{"formula": "monoclinic Ba2As2O7", "sg": "C2/m, monoclinic", "xc": "r2SCAN", "conduction-band effective mass [m_0]": 0.52}
{"formula": "monoclinic Al5InP2Sb4", "sg": "Cm, monoclinic", "xc": "r2SCAN", "conduction-band effective mass [m_0]": 0.17}
{"formula": "rhombohedral MoLu6O12", "case": "[0001] axis strained uniaxially by -1%", "xc": "PBEsol", "remark": "doubtful", "conduction-band effective mass [m_0]": 2.60}
{"formula": "tetragonal SnZr3Sr4O12", "sg": "P4/mmm, tetragonal", "case": "at 2 GPa", "xc": "mBJ", "conduction-band effective mass [m_0]": 0.59}
{"formula": "Pb3Si3N8", "sg": "P-6", "xc": "PBEsol+D3", "remark": "doubtful: the gap is so narrow that the bands may be inverted", "conduction-band effective mass [m_0]": 0.30}
{"formula": "orthorhombic TiPbO3", "sg": "Amm2, orthorhombic", "xc": "AM05", "conduction-band effective mass [m_0]": 0.78}
{"formula": "trigonal HgPb5Se3Te3", "sg": "P3m1, trigonal", "xc": "PBEsol", "conduction-band effective mass [m_0]": 0.16}
{"formula": "Mg2HgZnSeTe3", "sg": "P1", "xc": "vdW-DF-C09", "conduction-band effective mass [m_0]": 0.10}
{"formula": "C12H12CrO6", "sg": "R3", "case": "at 1 GPa", "xc": "HSE06+D3(BJ)", "remark": "doubtful: the result may have an error that comes from the set-up or the analysis", "conduction-band effective mass [m_0]": 4.31}
{"formula": "calcite-type AlBO3", "xc": "PBEsol", "conduction-band effective mass [m_0]": 0.93}
{"formula": "triclinic CdZn5B2P2O14", "sg": "P1, triclinic", "xc": "r2SCAN", "conduction-band effective mass [m_0]": 0.45}
{"formula": "In2AlN3", "sg": "P3m1", "case": "+0.5% uniaxial strain along [0001]", "xc": "PBEsol", "conduction-band effective mass [m_0]": 0.07}
{"formula": "orthorhombic Sn2SrTe3", "sg": "Immm, orthorhombic", "xc": "LDA", "conduction-band effective mass [m_0]": 0.11}
{"formula": "C3H6N8", "sg": "P-1", "case": "at 1 GPa", "xc": "HSE06+D3(BJ)", "conduction-band effective mass [m_0]": 3.64}
{"formula": "Cd2Ge3O8", "sg": "C2/m", "case": "+2.4% uniaxial strain along [100], other dimensions held", "xc": "PBEsol", "conduction-band effective mass [m_0]": 0.22}
{"formula": "B2O3-I", "xc": "r2SCAN+rVV10", "conduction-band effective mass [m_0]": 1.57}
{"formula": "rhombohedral CdCa3O4", "sg": "R-3m, rhombohedral", "xc": "PBEsol", "conduction-band effective mass [m_0]": 0.52}
{"formula": "orthorhombic C6H6N2O2", "sg": "Pna21, orthorhombic", "case": "at 4 GPa", "xc": "PBEsol+D3", "conduction-band effective mass [m_0]": 2.17}
{"formula": "monoclinic Mg6Pb2Se7S", "sg": "Cm, monoclinic", "xc": "PBEsol", "remark": "doubtful: it relaxed to a cell whose proportions differ from the given one's by over 8%", "conduction-band effective mass [m_0]": 0.29}
{"formula": "tetragonal VYSrBaO6", "sg": "I-4, tetragonal", "case": "same cell size and shape as BaSrYTaO6", "xc": "PBEsol", "remark": "doubtful: two programs disagree under PBEsol", "conduction-band effective mass [m_0]": 1.09}
{"formula": "tetragonal ZnPbTe2", "sg": "I-42d, tetragonal", "xc": "HSE06", "conduction-band effective mass [m_0]": 0.42}
{"formula": "tetragonal Ga2S2Te", "sg": "I41md, tetragonal", "case": "+1% [100] uniaxial strain, lateral dimensions fixed", "xc": "HSE06", "remark": "doubtful", "conduction-band effective mass [m_0]": 0.43}
{"formula": "monoclinic ZnBeTe2", "sg": "Pm, monoclinic", "xc": "r2SCAN", "conduction-band effective mass [m_0]": 0.40}
{"formula": "monoclinic C2H10BN", "sg": "P21/c, monoclinic", "xc": "AK13", "remark": "doubtful", "conduction-band effective mass [m_0]": 2.76}
{"formula": "Al2PSb", "sg": "I-42d", "case": "-1.6% uniaxial strain along [100]", "xc": "GLLB-SC", "conduction-band effective mass [m_0]": 0.34}
{"formula": "tetragonal AlGa2InSb4", "sg": "I-4, tetragonal", "xc": "TASK", "conduction-band effective mass [m_0]": 0.06}
{"formula": "Mg2InVO6", "sg": "R3", "xc": "HSE06", "conduction-band effective mass [m_0]": 1.27}
{"formula": "trigonal Cd3Pb3SSe5", "sg": "P3m1, trigonal", "xc": "r2SCAN", "conduction-band effective mass [m_0]": 0.25}
{"formula": "monoclinic Mg3BaGe8O20", "sg": "Pm, monoclinic", "xc": "PBEsol", "conduction-band effective mass [m_0]": 0.29}
{"formula": "monoclinic SnNaF2Br", "sg": "P21/m, monoclinic", "case": "same cell size and shape as NaSnF2Cl", "xc": "LDA", "conduction-band effective mass [m_0]": 0.69}
{"formula": "scheelite-type MoCaO4", "xc": "LAK", "conduction-band effective mass [m_0]": 2.57}
{"formula": "BiSbTe3", "case": "ultrathin sheet, uniaxial strain ε_xx = +2%, x ∥ shortest lattice vector", "xc": "PBEsol", "conduction-band effective mass [m_0]": 0.09}